Relaxed structures from a DFT study of a regular O atom near the interface of amorphous HfO2 on amorphous In2O3

They can include metastable forms and reference structures, such as a clean host or a free molecule. Learned potentials proposed many of the starting structures, and made any amorphous part.

A reaction's end (HHf40In52O158, charge +1), relaxed in r2SCAN:
251
Lattice="11 0 0 0 11 0 0 0 26.2338" pbc="T T T"
O 10.878 9.499 0.012
Hf 7.712 8.154 0.214
O 5.837 9.476 0.25
Hf 5.571 5.493 0.328
O 9.519 7.156 0.262
O 10.99 4.585 0.41
O 3.885 6.465 0.529
In 9.835 0.244 0.621
O 1.068 0.837 0.565
In 1.802 5.712 0.578
O 7.731 0.881 0.737
O 2.72 3.69 0.99
O 2.792 9.676 1.115
In 5.73 0.348 1.384
In 0.765 2.92 1.415
In 4.325 8.302 1.422
O 3.78 1.275 1.585
O 6.503 7.199 1.65
O 8.661 9.347 1.667
O 9.911 1.993 1.878
In 10.711 8.333 1.901
In 7.931 2.861 2.037
O 5.573 4.613 2.102
O 1.495 7.252 2.087
In 2.126 0.151 2.45
O 6.097 2.024 2.632
In 4.183 3.069 2.691
O 1.01 4.755 2.897
O 8.243 4.7 3.071
O 0.192 10.193 3.069
O 5.625 10.154 3.21
O 1.375 1.951 3.29
In 7.486 9.156 3.334
O 4.252 7.486 3.393
In 6.482 5.937 3.453
In 10.151 5.342 3.615
O 9.999 7.462 3.74
In 2.356 6.43 3.786
In 10.293 1.404 3.9
O 8.254 1.955 4.066
O 3.493 4.499 4.173
In 6.339 0.927 4.545
O 7.135 7.567 4.522
O 2.676 10.537 4.49
O 4.338 1.974 4.63
In 1.566 3.597 4.663
O 10.423 3.406 4.751
In 4.23 9.026 4.847
O 7.887 10.402 4.944
In 0.785 9.569 5.034
O 2.228 8.029 5.283
O 6.402 4.993 5.404
In 8.291 3.571 5.456
O 1.259 5.575 5.566
O 10.714 0.452 5.689
O 9.22 5.481 5.67
In 8.935 7.509 5.663
In 4.798 3.687 5.796
In 3.2 0.843 6.115
O 6.696 2.369 6.188
O 5.101 10.658 6.153
O 1.836 2.555 6.456
O 10.358 8.87 6.475
O 4.601 7.883 6.633
In 8.991 10.536 6.659
In 10.742 4.918 7.009
In 2.605 6.708 6.992
In 5.999 6.31 7.122
O 4.159 5.161 7.225
O 7.551 7.867 7.208
O 4.224 2.292 7.433
O 9.639 3.071 7.409
In 0.32 1.556 7.522
O 1.884 10.867 7.584
In 6.016 1.326 7.833
In 5.72 9.296 7.864
O 1.547 5.008 8.14
O 7.408 10.729 8.082
O 10.065 6.445 8.3
O 10.125 0.067 8.397
In 2.919 3.549 8.447
O 7.288 5.135 8.556
O 1.701 7.664 8.602
In 0.369 9.236 8.573
O 4.712 10.926 8.993
In 8.25 7.137 9.089
O 5.865 7.62 9.126
In 8.705 3.443 9.312
O 1.492 2.12 9.352
In 2.668 0.315 9.575
O 6.664 2.352 9.553
In 0.659 6.041 9.716
O 9.554 8.82 9.703
O 10.431 4.322 9.982
In 8.639 10.779 9.992
O 4.072 4.01 10.096
In 6.054 4.44 10.104
O 1.359 9.954 10.412
O 9.328 1.78 10.629
In 5.599 0.807 10.813
O 6.668 9.989 10.861
In 0.35 2.829 11.088
O 7.86 7.283 11.183
In 5.654 7.975 11.172
O 3.626 1.095 11.315
O 7.806 4.248 11.298
O 1.623 4.686 11.485
O 0.434 7.13 11.466
O 3.506 7.367 11.522
O 5.662 5.84 11.655
In 3.617 5.219 11.76
In 9.643 8.24 11.816
In 1.923 8.654 11.916
O 9.021 10.276 12.055
In 8.295 2.579 12.413
O 6.693 1.232 12.489
In 7.592 5.84 12.742
O 1.025 1.637 12.795
O 10.223 3.67 12.864
In 3.094 2.182 13.001
In 0.198 5.507 12.953
H 3.561 6.961 13.028
O 4.384 3.777 13.189
O 5.809 8.678 13.181
In 7.142 10.283 13.17
O 0.19 9.006 13.309
O 9.432 6.769 13.406
O 3.149 9.261 13.525
In 10.291 10.857 13.575
O 3.677 6.477 13.932
O 9.267 1.597 14.027
O 7.237 3.486 14.191
O 1.549 4.062 14.248
O 6.528 6.032 14.548
Hf 0.161 2.679 14.566
O 8.802 9.413 14.622
O 3.672 1.082 14.654
O 0.703 6.451 14.791
Hf 4.531 8.287 14.777
Hf 5.459 4.235 14.864
In 2.232 10.516 14.853
O 6.899 0.369 15.142
Hf 10.441 8.025 15.15
O 0.48 0.569 15.18
Hf 2.389 5.574 15.528
Hf 7.985 2.195 15.639
O 9.703 3.621 15.668
O 1.23 8.853 15.713
O 6.285 8.511 15.792
O 3.602 3.967 15.915
O 3.884 9.813 16.097
Hf 4.951 0.679 16.228
O 9.145 6.518 16.222
O 5.921 2.619 16.272
O 3.422 7.22 16.327
Hf 7.124 6.844 16.465
Hf 8.058 10.05 16.485
O 9.158 0.801 16.596
O 0.952 2.488 16.578
O 5.74 5.323 16.726
O 9.998 9.258 16.867
Hf 9.396 4.748 17.283
Hf 0.124 0.842 17.414
O 1.725 5.118 17.353
Hf 2.276 8.538 17.395
O 8.064 3.227 17.497
O 6.263 10.752 17.495
O 3.667 1.219 17.639
Hf 2.586 3.185 17.653
O 7.789 8.363 17.781
O 1.51 10.442 17.862
Hf 6.285 3.993 18.064
O 0.667 7.512 18.122
O 7.66 5.628 18.269
O 4.417 3.482 18.557
O 10.616 4.484 18.779
Hf 9.924 8.638 18.833
O 8.503 10.373 18.805
O 1.501 1.718 18.945
O 10.08 1.597 19.035
Hf 6.577 9.687 19.136
O 3.17 9.082 19.192
Hf 2.93 0.184 19.382
Hf 1.201 5.865 19.381
O 5.823 7.858 19.375
O 2.138 3.937 19.623
O 3.134 6.328 19.551
O 9.059 7.217 19.909
O 4.966 10.733 19.918
Hf 0.239 2.962 20.14
O 6.138 4.488 20.112
Hf 7.144 6.429 20.234
O 10.514 9.932 20.249
Hf 8.95 0.612 20.421
Hf 4.097 3.68 20.535
Hf 4.024 7.705 20.516
O 7.208 1.815 20.577
O 0.502 7.45 20.642
O 3.669 1.721 20.777
O 7.203 10.254 21.05
O 0.291 4.933 21.181
O 1.934 10.771 21.204
O 9.585 2.502 21.34
O 8.438 5.147 21.288
Hf 5.637 0.787 21.545
O 5.475 6.681 21.514
Hf 0.853 9.121 21.739
Hf 7.457 3.501 21.833
Hf 9.903 6.545 21.848
O 1.1 2.49 21.985
O 3.202 4.739 21.977
O 7.803 7.602 21.995
O 2.78 8.084 22.048
O 5.378 2.857 22.152
O 9.329 0.136 22.366
O 10.015 8.54 22.64
O 4.258 10.938 22.725
Hf 2.475 1.077 22.823
Hf 8.054 9.571 22.887
Hf 1.323 4.457 23.025
O 6.463 4.797 23.19
O 0.652 6.471 23.207
Hf 10.233 1.797 23.285
Hf 6.49 6.816 23.389
O 6.787 0.334 23.5
O 8.213 2.784 23.512
Hf 4.444 4.411 23.619
O 6.165 8.847 23.63
O 0.814 0.607 23.809
O 2.998 2.834 23.812
O 1.159 9.048 23.825
O 9.211 6.292 23.894
O 10.756 3.668 24.002
O 4.568 6.446 23.976
Hf 2.628 7.321 24.012
O 2.505 5.238 24.506
Hf 5.031 10.311 24.532
Hf 10.476 7.883 24.689
O 8.584 9.024 24.8
O 3.139 0.438 24.862
O 3.532 8.922 24.912
O 9.362 1.123 25.013
Hf 7.437 1.782 25.103
In 9.405 4.765 25.334
O 6.894 6.564 25.423
O 4.988 3.889 25.507
O 5.491 1.134 25.575
O 1.283 7.38 25.609
Hf 1.79 10.095 25.567
In 3.547 2.249 25.874
O 7.846 3.604 26.186
